First-principles data

An O vacancy (charge +1; the missing O was bonded to 1 Ga and 2 Zn; nearest metals Zn at 1.6 Å, Ga at 1.8 Å, Zn at 2.4 Å, Zn at 2.6 Å and Ga at 2.8 Å) in amorphous mixed oxide of indium, gallium and zinc in the atomic proportions 1:3:6 was studied in r2SCAN (remark: not checked against measurements; a learned potential made the glass; this form is never the stable one in HSE06), where its square root of the second central moment of the full EPR spectrum due to In, Ga and H hyperfine interactions equals 66.9 mT, its standard deviation of the complete electron paramagnetic resonance line shape from hyperfine coupling to all indium, gallium and hydrogen nuclei but the single largest contributor equals 4.2 mT and its spin PR (fraction of the ~150-atom supercell) equals 0.048.